{"formula": "CuAu2V3O12 (copper gold vanadium oxide)", "sg": "C2/c", "xc": "r2SCAN+U", "ΔHf [eV/atom]": -1.44}
{"formula": "Ba-Ni-Bi compound Ba5Ni2Bi", "sg": "I4/mcm", "case": "(1 0 0) facet", "xc": "r2SCAN meta-GGA", "surface energy σ [J/m2]": 0.32}
{"formula": "PtSnS4 (platinum tin sulfide)", "sg": "P-3m1", "xc": "r2SCAN+rVV10", "magnetic moment [μ_B/atom]": 0.00}
{"formula": "TlLaO3 (thallium lanthanum oxide)", "sg": "P63cm", "xc": "HSE06 hybrid DFT", "calculated band-gap energy [eV]": 2.42}
{"formula": "B2 FeCo", "sg": "Pm-3m", "xc": "r2SCAN meta-GGA", "magnetic moment [μ_B/atom]": 2.41, "lab value": "saturation moment per atom 2.5 μB (0 K)"}
{"formula": "Sc2Ge2O7", "sg": "Fd-3m", "xc": "r2SCAN meta-GGA", "mass per unit volume [g/cm3]": 5.20, "decomposition energy (negative if stable) [meV/atom]": -8, "cohesive energy [eV/atom]": 6.02}
{"formula": "CaPdF4", "sg": "I4/mcm", "xc": "HSE06 hybrid DFT", "calculated band-gap energy [eV]": 3.43}
{"formula": "Sr15Co2Sc2Ti6O35", "sg": "P1", "xc": "r2SCAN meta-GGA", "average volume per atom [Å³ per atom]": 12.9}
{"formula": "LaSCl (1 0 1)", "sg": "P4/nmm", "xc": "r2SCAN meta-GGA", "ionization potential [eV]": 6.24}
{"formula": "Cr11O15Cl3", "sg": "R-3", "xc": "r2SCAN+U+rVV10", "ΔHf [eV/atom]": -2.18}
{"formula": "TiMoN2 (titanium molybdenum nitride)", "sg": "Pmm2", "xc": "OFR2", "magnetic moment [μ_B/atom]": 0.00}
{"formula": "Al10Si2O19", "sg": "Pm", "xc": "r2SCAN meta-GGA", "elastic shear modulus [GPa]": 69, "E-modulus [GPa]": 176}
{"formula": "Tb-Ni-Ga compound TbNiGa4", "sg": "Cmcm", "xc": "r2SCAN meta-GGA", "remark": "4f levels left out", "calculated band-gap energy [eV]": 0.00}
{"formula": "Li-Mg-Ni compound Li17Mg18Ni4", "sg": "I4/mmm", "case": "(0 0 1) facet, without spin polarization", "xc": "DFT (PBEsol)", "surface energy σ [J/m2]": 0.43}
{"formula": "BiZn7O3F13", "sg": "P-1", "xc": "r2SCAN+rVV10", "average volume per atom [Å³ per atom]": 11.4}
{"formula": "PbLa3Sb4S12 (1 0 0)", "sg": "P1", "xc": "r2SCAN meta-GGA", "r2SCAN molecular adsorption energy of H2O [eV]": -0.87}
{"formula": "LiTaB3", "sg": "P6/mmm", "xc": "r2SCAN meta-GGA", "average volume per atom [Å³ per atom]": 10.5}
{"formula": "Ba16HfOsW6O40", "sg": "P1", "xc": "r2SCAN meta-GGA", "elastic shear modulus [GPa]": 44, "E-modulus [GPa]": 111}
{"formula": "Mg7TeI12 (11-20)", "sg": "R-3", "xc": "r2SCAN+rVV10", "surface energy σ [J/m2]": 0.22}
{"formula": "Li2HgGaAlS5", "sg": "C2", "xc": "HSE06 hybrid DFT", "calculated Eg (direct) [eV]": 3.14}
{"formula": "NaCu2O4 (sodium copper oxide)", "sg": "P2/c", "xc": "r2SCAN meta-GGA", "average volume per atom [Å³ per atom]": 11.9}
{"formula": "InGaN2", "sg": "P-4m2", "case": "(100) surface", "xc": "r2SCAN meta-GGA", "surface energy σ [J/m2]": 1.71}
{"formula": "Rh-Ti-In compound Rh2TiIn", "sg": "C2/m", "xc": "r2SCAN meta-GGA", "ΔHf [eV/atom]": -0.73}
{"formula": "NbNi5Zn2Sb2 (niobium nickel zinc antimonide)", "sg": "I4/mmm", "xc": "r2SCAN meta-GGA", "remark": "the magnetic order is undecided", "maximum atomic magnetic moment μ_max [Bohr magnetons]": 0.30, "saturation magnetization [T]": 0.00, "abs(P(EF)) [%]": 0.00, "E(lowest non-FM order) − E(FM) [meV per magnetic atom]": -2}